{"formula": "(100) LiF", "case": "ligand transfer F* + SiI(CH3)3 → I* + SiF(CH3)3, which hands I to a top Li atom (originally bonded to 5 F), in-plane supercell area: 1.18 nm2", "xc": "HSE06-D3(BJ)//r2SCAN+rVV10", "remark": "r2SCAN+rVV10 missed its lab check on barriers; the product has a lower form", "highest overall barrier between any state and a later state, with the desorption step counted [eV]": 1.71}
{"formula": "Ru(10-10) bearing 1.1 terrace Cl per nm²", "case": "etch step *RuCl2 + *Cl → RuCl3(g) (the Ru is an adatom, and takes Cl from the terrace), in-plane supercell area: 0.92 nm2", "xc": "rev-vdW-DF2//r2SCAN+rVV10", "remark": "not checked against measurements; its electronic state is in doubt; r2SCAN+rVV10's magnetism here may be an artefact; the open-shell product is less sure", "highest overall barrier between any state and a later state, with the desorption step counted [eV]": 7.29}
{"formula": "Ni(111) bearing 1.2 terrace Br per nm²", "case": "etch step *NiBr + *Br → NiBr2(g) (the Ni is an adatom, and takes Br from the terrace), in-plane supercell area: 0.83 nm2", "xc": "r2SCAN+rVV10", "remark": "not checked against measurements; a higher saddle may lie on the way; the open-shell product is less sure", "highest overall barrier between any state and a later state, with the desorption step counted [eV]": 3.49}
{"formula": "(100) HfF4", "case": "ligand transfer F* + HBr → Br* + HF, which hands Br to a top Hf atom (originally bonded to 6 F), in-plane supercell area: 1.52 nm2", "xc": "r2SCAN+rVV10", "remark": "this method missed its lab check on barriers; a lower path may exist; a more strongly bound state lies off this path", "highest overall barrier between any state and a later state, with the desorption step counted [eV]": 0.94}